Calculated properties

1. Cr₄SeS₅ (space group C2, monoclinic): HSE volume 17.5 Å3/atom
2. AuIrO₄ (space group R3̄, rhombohedral): r²SCAN volume 12.3 Å3/atom